Calculated properties

1. Lu₂BeO₄ (Fddd): HSE06 calculated E_gap 5.07 eV
2. SrCu₃O₃ (Cmmm): r2SCAN calculated E_gap 0.00 eV
3. CrWO4 (P-421m): r²SCAN+U calculated E_gap 1.41 eV
4. LaCuSiTe₄ (P4/nbm): HSE06+D3 calculated E_gap 0.82 eV
5. InZr₃N₅ (P-1): r²SCAN+rVV10 calculated E_gap 0.28 eV
6. Ta36Os8C35 (P-3), no spin: r2SCAN calculated E_gap 0.00 eV
7. Li4Cu9AlAs2Cl2 (P4mm): HSE06 calculated E_gap 0.00 eV
8. TmYMn₂C₂ (P-4m2): r2SCAN (remark: 4f levels left out) calculated E_gap 0.00 eV
9. Mg₂(CH₂O₂N)(BO₃) (Ama2): HSE06 calculated E_gap 6.12 eV
10. InRhTiO5 (R3m): r2SCAN calculated E_gap 0.00 eV
11. Cr₂Se₂S (Pna2₁): HSE06 calculated E_gap 0.87 eV
12. Bi₃NiO₆ (P-1): r²SCAN+U+rVV10 calculated E_gap 1.61 eV
13. Rb₃Y₂(AsO₄)₃ (C2/c): an optimally tuned hybrid with spin-orbit coupling calculated E_gap 7.52 eV
14. MnSc₂HfSe₆ (R3): r²SCAN+rVV10 calculated E_gap 1.38 eV
15. MnNiZn₂Ge₂ (P-4m2): r2SCAN calculated E_gap 0.00 eV
16. YAl₃S₆ (C2/c): r2SCAN calculated E_gap 2.92 eV
17. Ge₃MoN₃ (P-62m): r2SCAN calculated E_gap 0.00 eV
18. Co₃B₂ (Pmmn): r2SCAN calculated E_gap 0.00 eV
19. Co7Ge2 (Im-3m): r2SCAN calculated E_gap 0.00 eV
20. Ta₄Ge (Cmmm): r2SCAN calculated E_gap 0.00 eV
21. (NO₂)Zr₆(SO₄)₅F₁₅ (P1), start: HSE06: GW (G0W0 from HSE06) calculated E_gap 6.80 eV
22. Y₄Si₃ (I-43d), NM calculation: r2SCAN calculated E_gap 0.00 eV
23. Cd3IrO6 (R-3): HSE06 calculated E_gap 1.66 eV
24. B2S (P-3m1): HSE06 calculated E_gap 0.00 eV
25. CuTiSbS₄ (P4₁22): r²SCAN+rVV10 calculated E_gap 0.22 eV
26. MnTh₂N₃ (Immm): PBEsol calculated E_gap 0.00 eV
27. RbBaFe₃O₆ (C222₁): HSE06 calculated E_gap 4.30 eV
28. RuNb₂O₇ (C222₁): r²SCAN+rVV10 calculated E_gap 0.34 eV
29. Mo₂₀P₁₃ (P-6), NM calculation: r²SCAN+rVV10 calculated E_gap 0.00 eV
30. VWN₃ (P6₃mc): r2SCAN calculated E_gap 0.00 eV
31. LaMn3Cr4O12 (Im-3): HSE06 calculated E_gap 3.37 eV
32. lithium indium ditelluride (R-3m): HSE06 calculated E_gap 0.22 eV [lab value: LiInTe2 (chalcopyrite, I-42d): band gap = 1.46 eV]